First-principles data

Formula; Space group; System; Functional; Remark; Isotropic hyperfine coupling constant of ⁵⁹Co [MHz]; ⁵⁹Co dipolar hyperfine term A_dip (A∥ = A_iso + 2A_dip) [MHz]
ordered Hf0.5Zr0.5O2; Pc, No. 7; substitutional Co impurity at the Hf site (Co_Hf), polar orthorhombic phase, Hf and Zr in alternate (001) planes, charge -2, spin 3/2, about C1 symmetry, nucleus: Co with 6 O at 2.08 to 2.28 Å, part of the defect and with the most spin; DD-PBE0 on HSE06 geometries; "transition-metal guests' couplings missed their lab check; the orbital term is left out, and may be large"; -163; -9.61